First-principles data

formula & symmetry & system & theory & V/N [Å³/atom] \\
\hline
Ge₅Si₂C & Cmm2, #35 & at 8 GPa & PET-OMat-S (machine-learned potential) & 18 \\